First-principles data

Q: What does ωB97X-D3(BJ) give for gaseous AlCl2(NHMe) (name: dichloro(methylamido)aluminium)?
A: The net atomic charge of aluminum in the Hirshfeld scheme is 0.56 e, the net charge on each Cl atom from Hirshfeld population analysis is -0.20 e and the Hirshfeld charge on the methylamido ligand is -0.16 e.

Task: estimate the ωB97X-D3(BJ) result for gaseous Al(iPr)3⁻ (doublet, anion of: triisopropylaluminium).
Answer: net atomic charge of aluminum in the Hirshfeld scheme 0.14 e, Hirshfeld charge on each isopropyl ligand -0.38 e, Al Hirshfeld spin population 0.68 and Hirshfeld spin population on each isopropyl ligand 0.11

Task: estimate the ωB97X-D3(BJ) result for gaseous AlMe(hfac)⁺ (singlet, cation of: (hexafluoroacetylacetonato)(methyl)aluminium).
Answer: net atomic charge of aluminum in the Hirshfeld scheme 0.84 e, Hirshfeld (stockholder) charge of the coordinated methyl group 0.00 e and Hirshfeld charge on the hexafluoroacetylacetonato ligand 0.16 e

Q: What does ωB97X-D3(BJ) give for gaseous Al(iPr)3 (name: triisopropylaluminium)?
A: The net atomic charge of aluminum in the Hirshfeld scheme is 0.54 e and the Hirshfeld charge on each isopropyl ligand is -0.18 e.

Q: What does ωB97X-D3(BJ) give for gaseous AlMe2(OMe)⁺ (doublet, cation of: methoxodimethylaluminium)?
A: The net atomic charge of aluminum in the Hirshfeld scheme is 0.77 e, the least positive q_Hirshfeld on one Me ligand is 0.04 e, the most positive Hirshfeld ligand charge q(CH3) is 0.29 e, the Hirshfeld (stockholder) charge of coordinated methoxide is -0.11 e, the Al Hirshfeld spin population is 0.10 and the lowest net spin N_α − N_β on one Me ligand (Hirshfeld partitioning) is 0.17.

Task: estimate the ωB97X-D3(BJ) result for gaseous AlMe(OiPr)⁺ (singlet, cation of: isopropoxo(methyl)aluminium).
Answer: net atomic charge of aluminum in the Hirshfeld scheme 0.98 e, Hirshfeld (stockholder) charge of the coordinated methyl group 0.05 e and net Hirshfeld charge on the OiPr ligand -0.04 e

Q: What does ωB97X-D3(BJ) give for gaseous AlH(OiPr)⁻ (singlet, anion of: hydrido(isopropoxo)aluminium)?
A: The net atomic charge of aluminum in the Hirshfeld scheme is -0.26 e, the Hirshfeld charge of the monatomic H ligand on the Al center is -0.27 e and the net Hirshfeld charge on the OiPr ligand is -0.46 e.

Q: What does ωB97X-D3(BJ) give for gaseous Al(tBu)3⁻ (doublet, anion of: tris(tert-butyl)aluminium)?
A: The net atomic charge of aluminum in the Hirshfeld scheme is 0.20 e, the Hirshfeld charge on each tert-butyl ligand is -0.40 e, the Al Hirshfeld spin population is 0.63 and the Hirshfeld spin population on each tert-butyl ligand is 0.12.

Q: What does ωB97X-D3(BJ) give for gaseous Al(SiCl3)Cl2⁺ (doublet, rearranged, cation of: dichloro(trichlorosilyl)aluminium)?
A: The net atomic charge of aluminum in the Hirshfeld scheme is 0.64 e and the Al Hirshfeld spin population is 0.01.

Task: estimate the ωB97X-D3(BJ) result for gaseous AlMe(SH) (name: methyl(sulfanyl)aluminium).
Answer: net atomic charge of aluminum in the Hirshfeld scheme 0.34 e, Hirshfeld (stockholder) charge of the coordinated methyl group -0.17 e, sum of Hirshfeld atomic charges over the SH fragment -0.18 e, Al Hirshfeld spin population 0.77, sum of Hirshfeld atomic spin populations over the methyl ligand 0.12 and Hirshfeld spin population on the sulfanyl ligand 0.11

Task: estimate the ωB97X-D3(BJ) result for gaseous Al(CF3)⁻ (doublet, anion of: (trifluoromethyl)aluminium).
Answer: net atomic charge of aluminum in the Hirshfeld scheme -0.47 e, Hirshfeld charge on the CF₃ group -0.53 e, Al Hirshfeld spin population 0.89 and net spin population on the trifluoromethyl moiety from Hirshfeld partitioning 0.11

Q: What does ωB97X-D3(BJ) give for gaseous AlEtCl2⁺ (doublet, cation of: dichloro(ethyl)aluminium)?
A: The net atomic charge of aluminum in the Hirshfeld scheme is 0.69 e, the Hirshfeld charge on the ethyl group is 0.44 e, the net charge on each Cl atom from Hirshfeld population analysis is -0.06 e, the Al Hirshfeld spin population is 0.14, the net Hirshfeld spin population (α − β) on CH2CH3 is 0.76 and the Hirshfeld ρ_s per Cl atom is 0.05.

Task: estimate the ωB97X-D3(BJ) result for gaseous AlBr3(NCMe)⁺ (doublet, cation of: (acetonitrile)tribromoaluminium).
Answer: net atomic charge of aluminum in the Hirshfeld scheme 0.46 e, least positive Hirshfeld charge at a single Br center -0.09 e, most positive Br net atomic charge by Hirshfeld partitioning 0.10 e, Hirshfeld charge on the acetonitrile ligand 0.43 e, Al Hirshfeld spin population 0.01 and lowest Hirshfeld spin population on a single Br atom 0.00

Task: estimate the ωB97X-D3(BJ) result for gaseous AlHMe2 (name: hydridodimethylaluminium (DMAH)).
Answer: net atomic charge of aluminum in the Hirshfeld scheme 0.56 e, Hirshfeld charge of the monatomic H ligand on the Al center -0.17 e and Hirshfeld charge q(CH3) of each methyl ligand -0.19 e

Task: estimate the ωB97X-D3(BJ) result for gaseous AlH2(iPr) (name: dihydrido(isopropyl)aluminium).
Answer: net atomic charge of aluminum in the Hirshfeld scheme 0.51 e, Hirshfeld atomic charge of each terminal H bound to the Al centre -0.17 e and sum of Hirshfeld atomic charges over the isopropyl group -0.16 e

Q: What does ωB97X-D3(BJ) give for gaseous Al(allyl)⁺ (doublet, rearranged, cation of: (allyl)aluminium)?
A: The net atomic charge of aluminum in the Hirshfeld scheme is 0.67 e and the Al Hirshfeld spin population is 0.26.

Q: What does ωB97X-D3(BJ) give for gaseous AlMe(tBu) (name: (tert-butyl)(methyl)aluminium)?
A: The net atomic charge of aluminum in the Hirshfeld scheme is 0.35 e, the Hirshfeld (stockholder) charge of the coordinated methyl group is -0.19 e, the q_Hirshfeld(tBu) is -0.16 e, the Al Hirshfeld spin population is 0.76, the sum of Hirshfeld atomic spin populations over the methyl ligand is 0.10 and the Hirshfeld spin population on the tert-butyl ligand is 0.14.

Task: estimate the ωB97X-D3(BJ) result for gaseous AlH3(OMe2)⁺ (doublet, cation of: (dimethyl ether)trihydridoaluminium).
Answer: net atomic charge of aluminum in the Hirshfeld scheme 0.60 e, Hirshfeld charge of the least positive terminal H on the central Al -0.10 e, most positive Hirshfeld partial charge on a single terminal H at the Al centre 0.01 e, Hirshfeld charge on the dimethyl ether ligand 0.49 e, Al Hirshfeld spin population 0.30 and lowest Hirshfeld spin on a single terminal H at the Al centre 0.00

Q: What does ωB97X-D3(BJ) give for gaseous AlCl(SMe)⁺ (singlet, cation of: chloro(methanethiolato)aluminium)?
A: The net atomic charge of aluminum in the Hirshfeld scheme is 0.85 e, the net atomic charge of chlorine in the Hirshfeld scheme is -0.02 e and the Hirshfeld charge on the methanethiolato ligand is 0.17 e.

Q: What does ωB97X-D3(BJ) give for gaseous AlH2Ph (name: dihydrido(phenyl)aluminium)?
A: The net atomic charge of aluminum in the Hirshfeld scheme is 0.50 e, the Hirshfeld atomic charge of each terminal H bound to the Al centre is -0.17 e and the Hirshfeld charge on the phenyl ligand is -0.17 e.

Q: What does ωB97X-D3(BJ) give for gaseous AlH(NMe2)2 (name: bis(dimethylamido)hydridoaluminium)?
A: The net atomic charge of aluminum in the Hirshfeld scheme is 0.53 e, the Hirshfeld charge of the monatomic H ligand on the Al center is -0.16 e and the Hirshfeld charge q(NMe2) of each dimethylamido ligand is -0.18 e.

Q: What does ωB97X-D3(BJ) give for gaseous AlMe(NCO)⁺ (singlet, cation of: (isocyanato)(methyl)aluminium)?
A: The net atomic charge of aluminum in the Hirshfeld scheme is 1.03 e, the Hirshfeld (stockholder) charge of the coordinated methyl group is 0.07 e and the Hirshfeld charge on the isocyanato ligand is -0.10 e.

Task: estimate the ωB97X-D3(BJ) result for gaseous AlFI (name: fluoroiodoaluminium).
Answer: net atomic charge of aluminum in the Hirshfeld scheme 0.43 e, net atomic charge of fluorine in the Hirshfeld scheme -0.30 e, net atomic charge of iodine in the Hirshfeld scheme -0.13 e, Al Hirshfeld spin population 0.77, F Hirshfeld spin population 0.05 and I Hirshfeld spin population 0.18